Calculated properties

crystal & system & functional & remark & C-H distance at the transition state (a bond that the reaction breaks) [Å] & lower bound on the transition state's imaginary frequency [cm-1] \\
\hline
clean Rh(111) & reaction Et* → CH2=CH2* + H* (ligand's decomposition on a metal; following C2H6 → Et* + H), 0.99 nm² cell & r2SCAN+rVV10 & r2SCAN+rVV10's magnetism here may be an artefact & 1.53 & 918 \\